DFT results

Task: estimate the r2SCAN+rVV10 result for a Cl atom (bonded to Hf of the surface) of the adsorbed product of the step SiMe3Cl → SiMe3* + Cl* on bare monoclinic-phase HfO$_{2}$ ($\bar{1}$11) substrate (0.76 nm⁻² coverage) (remark: the product may have lower forms).
Answer: bond length between adsorbate Cl and surface Hf 2.44 Å and z − z(top heavy atom of the adsorbate-free surface) 1.5 Å